Computed values

1. PtMoSe4 [P2/m], at 1 GPa: rev-vdW-DF2 unit cell dimension a 5.390 Å, b 3.526 Å, c 6.557 Å, mass density 8.089 g cm⁻³, mean nearest-neighbour distance 2.538 Å, mean bond length between the Se site and its 3 nearest neighbours 2.546 Å